Calculated properties

Formula	Space group	Case	Method	Result
FePt3	P4/mmm	pressure: 4.5 GPa	DFT (PBEsol)	calculated energy band gap 0.0 eV
Rb2KVO8	I-42m	-	DFT (PBEsol)	V/N 15 A^3/atom